With hybrid DFT (HSE06), we obtain for a substitutional N impurity at the O site in alpha-alumina (space group R-3c) (total magnetization (μB): 1 for q = +2, 0 for q = +1) (remark: the spin is unsure; such energies were too low in their lab check) a vertical PL energy, conduction band electron captured by the defect at q = +2 of 5.16 eV and a Franck-Condon photoionization energy for hole release from charge +2 of 2.95 eV.
With DD-r2SCAN, we obtain for a substitutional Cr impurity at the La site in hexagonal lanthanum oxide (total magnetization (μB): 1 for q = +2, 2 for q = +1) (remark: such values missed their lab check) a vertical PL energy, conduction band electron captured by the defect at q = +2 of 3.21 eV and a vertical defect-to-conduction-band transition energy, initial charge +1 of 5.77 eV.
With DD-r2SCAN, we obtain for a C–Al defect pair (C_i–Al_Si) in diamond cubic silicon (space group Fd-3m) (overall spin moment 1 μB when the defect charge is 0, 0 μB when it is -1, metastable arrangement when it is 0) (remark: such values missed their lab check) a vertical PL energy, conduction band electron captured by the defect at q = 0 of 0.39 eV, a vertical defect-to-conduction-band transition energy, initial charge -1 of 0.59 eV, a vertical emission energy for radiative capture of a hole by the defect in charge state -1 of 0.56 eV and a Franck-Condon photoionization energy for hole release from charge 0 of 0.76 eV.
Calculations on a S–Mn defect pair (S_N–Mn_Ga) in alpha-gallium nitride (total magnetization (μB): 3 for q = +2, 4 for q = +1) with DD-r2SCAN (remark: the pair isn't bound at some charges; such values missed their lab check) yield a vertical PL energy, conduction band electron captured by the defect at q = +2 of 2.61 eV and a Franck-Condon photoionization energy for hole release from charge +2 of 1.08 eV.
With HISS, we obtain for a substitutional N impurity at the O site in o-hafnium oxide (space group Pca2_1) (O site surrounded by 3 Hf atoms averaging 2.10 Å away, m_tot(q = +2) = 1 μB, m_tot(q = +1) = 0 μB, q = +1 not in its ground-state configuration) (remark: such values missed their lab check) a vertical PL energy, conduction band electron captured by the defect at q = +2 of 2.93 eV, a vertical defect-to-conduction-band transition energy, initial charge +1 of 5.58 eV, a vertical emission energy for radiative capture of a hole by the defect in charge state +1 of 1.38 eV and a Franck-Condon photoionization energy for hole release from charge +2 of 4.04 eV.
With HISS, we obtain for a vacancy–P defect pair (V_Si–P_Ge) in zinc-blende SiGe (ordered alloy, total magnetic moment 0 μB for q = +1 and 1 μB for q = 0) (remark: such values missed their lab check) a vertical PL energy, conduction band electron captured by the defect at q = +1 of 0.97 eV, a vertical defect-to-conduction-band transition energy, initial charge 0 of 1.27 eV, a vertical emission energy for radiative capture of a hole by the defect in charge state 0 of 0.08 eV and a Franck-Condon photoionization energy for hole release from charge +1 of 0.38 eV.
With DFT (r2SCAN), we obtain for a vacancy–Sc defect pair (V_O–Sc_Hf) in HZO (space group Pc) (O site, 2 Hf + 1 Zr neighbours at a mean 2.11 Å, net moment 1 μB at charge -2 and 0 μB at charge -3, metastable form at charge -2) (remark: the pair isn't bound at some charges; the host also self-traps holes; such energies were too low in their lab check) a vertical emission energy for radiative capture of a hole by the defect in charge state -3 of 3.48 eV.
Calculations on a substitutional Os impurity at the Ti site in rutile titanium dioxide (total magnetization (μB): 0 for q = +4, 1 for q = +3) with DFT (r2SCAN) (remark: an unsure charge correction; depends on the cell's size; such energies were too low in their lab check) yield a vertical PL energy, conduction band electron captured by the defect at q = +4 of 1.17 eV.